## Ti2AlC in P63/mmc, Na on Ti's site
r2SCAN results
remark: a structure wasn't relaxed in its final electronic state
Bader charge on Na: 0.76 e
μ(Na): 0 Bohr magnetons
Ω_rel: 8.2 Å^3
minimum Na-C distance: 2.41 Å
minimum Na-Al distance: 2.88 Å
minimum Na-Ti distance: 3.09 Å

## VN in P-6m2, Na diffusion via vacancies, on V's site, paired with a vacancy of V
r2SCAN results
remark: a structure wasn't relaxed in its final electronic state
QTAIM (Bader) net atomic charge of Na at the saddle point: 0.80 e
m_Na at the TS: 0.03 Bohr magnetons
saddle-point relaxation volume: 5.0 Å^3
shortest Na-N interatomic distance at the saddle point: 2.13 Å
shortest Na-V interatomic distance at the saddle point: 2.61 Å

## TiTaN2 in I41/amd, one excess Na atom, an ordered alloy, having taken the site of one Ti, which it pushed off
r2SCAN results
Bader charge on Na: 0.82 e
μ(Na): 0 Bohr magnetons
Ω_rel: 24.0 Å^3
minimum Na-N distance: 2.22 Å

## WN in Pm-3m, Na migration by the interstitial mechanism
r2SCAN results
Bader charge of Na in the lowest-energy configuration: 0.80 e
m_Na, lowest-energy state: 0 Bohr magnetons
ΔV_rel (ground state): 5.5 Å^3
closest Na-N contact in the lowest-energy structure: 2.12 Å

## Na_Ru substitutional defect in amorphous Ru80P20, mean over sites
r2SCAN results
remark: a learned potential made the glass
Bader charge on the Na atom: 0.75 e
atoms-in-molecules (AIM) volume of Na: 6.5 Å^3
Na magmom: 0 Bohr magnetons
nearest-neighbor distance of Na: 2.59 Å

## PtAl2 in Fm-3m, Na diffusion via vacancies, on Al's site, paired with a vacancy of Al
r2SCAN results
QTAIM (Bader) net atomic charge of Na at the saddle point: 0.78 e
m_Na at the TS: 0 Bohr magnetons
saddle-point relaxation volume: 2.7 Å^3
shortest Na-Pt interatomic distance at the saddle point: 2.64 Å
shortest Na-Al interatomic distance at the saddle point: 3.03 Å

## Nb4N3 in I4/mmm, Na in an interstitial position (Na_i)
r2SCAN results
Bader charge on Na: 0.65 e
μ(Na): 0 Bohr magnetons
Ω_rel: 13.5 Å^3
minimum Na-Nb distance: 2.26 Å
minimum Na-N distance: 2.34 Å